Simulation summary

| formula | space group | method | result |
|---|---|---|---|
| TaNbAs2 | Pc | PBEsol | shear modulus (Hill average) 104.8 GPa; Young's modulus (Hill average) 264.4 GPa; highest zone-centre vibration of the computed cell 295.8 cm⁻¹; energy of mixing from TaAs and NbAs in the I41md structure -1.864 meV/atom; Poisson's ratio (Hill average) 0.261; longitudinal speed of sound in a polycrystal 5.611 km/s |
| CaAu2Ga3 | P6/mmm | PET-MAD-S 1.6 (machine-learned potential) | shear modulus (Hill average) 18.58 GPa; Young's modulus (Hill average) 51.30 GPa; elastic constant C11 92.54 GPa; elastic constant C12 50.66 GPa; elastic constant C13 58.21 GPa; elastic constant C33 142.8 GPa |
| In2Al2PAs3 | P-4m2 | r²SCAN | shear modulus (Hill average) 37.82 GPa; Young's modulus (Hill average) 96.05 GPa; elastic constant C11 128.2 GPa; elastic constant C12 28.14 GPa; elastic constant C13 52.64 GPa |
| Zr6CN5 | P-31m | PET-MAD-S 1.6 (machine-learned potential) | shear modulus (Hill average) 157.2 GPa; Young's modulus (Hill average) 386.6 GPa; elastic constant C11 462.5 GPa; elastic constant C12 115.1 GPa; elastic constant C13 117.8 GPa; elastic constant C33 517.5 GPa |
| Zr2RuRh | Fm-3m | PET-OMat-S (machine-learned potential) | shear modulus (Hill average) 39.41 GPa; Young's modulus (Hill average) 109.7 GPa; elastic constant C11 214.8 GPa; elastic constant C12 146.1 GPa; elastic constant C44 43.20 GPa; Poisson's ratio (Hill average) 0.392 |
| MgNiPd2 | P4/mmm | PBEsol | shear modulus (Hill average) 47.90 GPa; Young's modulus (Hill average) 130.1 GPa; elastic constant C11 266.1 GPa; elastic constant C12 59.14 GPa; elastic constant C13 132.4 GPa; elastic constant C33 192.9 GPa |
| Ta2GaC | R3m | PET-OMAD-S (machine-learned potential) | shear modulus (Hill average) 105.9 GPa; Young's modulus (Hill average) 268.7 GPa; elastic constant C11 321.2 GPa; elastic constant C12 111.6 GPa; elastic constant C13 141.6 GPa; elastic constant C33 308.0 GPa |
| Ti3HfC3N | Amm2 | SevenNet-l3i5 (machine-learned potential) | shear modulus (Hill average) 174.6 GPa; Young's modulus (Hill average) 423.3 GPa; Poisson's ratio (Hill average) 0.212; longitudinal speed of sound in a polycrystal 8.123 km/s; transverse speed of sound in a polycrystal 4.912 km/s; elastic Debye temperature 734.2 K |
| NiP2 | Pnnm | PET-OMAD-S (machine-learned potential) | shear modulus (Hill average) 70.22 GPa; Young's modulus (Hill average) 180.2 GPa; energy relative to the pyrite structure 9.7 meV/atom; Poisson's ratio (Hill average) 0.283; longitudinal speed of sound in a polycrystal 6.844 km/s; transverse speed of sound in a polycrystal 3.767 km/s |
| TiNi2Pt2 | C2/m | EAM (force field) | shear modulus (Hill average) 49.48 GPa; Young's modulus (Hill average) 136.9 GPa; highest zone-centre vibration of the computed cell 284.1 cm⁻¹; energy of mixing from TiNi4 and TiPt4 in the I4/m structure -105.8 meV/atom; Poisson's ratio (Hill average) 0.383; longitudinal speed of sound in a polycrystal 4.378 km/s |
| Bi3SbSe6 | R3m | PET-OMAD-S+D3(BJ) (machine-learned potential) | shear modulus (Hill average) 23.95 GPa; Young's modulus (Hill average) 61.63 GPa; elastic constant C11 81.16 GPa; elastic constant C12 26.96 GPa; elastic constant C13 37.81 GPa; elastic constant C33 66.26 GPa |
| MgMoO4 | Cmcm | PET-OMAD-S (machine-learned potential) | shear modulus (Hill average) 39.71 GPa; Young's modulus (Hill average) 97.06 GPa; Poisson's ratio (Hill average) 0.222; longitudinal speed of sound in a polycrystal 5.348 km/s; transverse speed of sound in a polycrystal 3.196 km/s; elastic Debye temperature 446.5 K |
| HfIrCuAl | F-43m | MACE-MPA-0 (machine-learned potential) | shear modulus (Hill average) 19.96 GPa; Young's modulus (Hill average) 57.72 GPa; elastic constant C11 179.2 GPa; elastic constant C12 176.0 GPa; elastic constant C44 58.89 GPa; Poisson's ratio (Hill average) 0.446 |
| In4P3Sb | R3m | PBEsol | shear modulus (Hill average) 26.34 GPa; Young's modulus (Hill average) 68.64 GPa; elastic constant C11 97.45 GPa; elastic constant C12 41.62 GPa; elastic constant C13 33.88 GPa; elastic constant C33 109.4 GPa |
| Rb2TeO4 | I4/mmm | SevenNet-l3i5 (machine-learned potential) | shear modulus (Hill average) 29.89 GPa; Young's modulus (Hill average) 71.16 GPa; elastic constant C11 146.4 GPa; elastic constant C12 18.23 GPa; elastic constant C13 14.22 GPa; elastic constant C33 34.58 GPa |
| Sc2Ni2Te | P-6m2 | PET-OMat-S (machine-learned potential) | shear modulus (Hill average) 21.09 GPa; Young's modulus (Hill average) 58.42 GPa; elastic constant C11 108.3 GPa; elastic constant C12 85.37 GPa; elastic constant C13 63.88 GPa; elastic constant C33 120.2 GPa |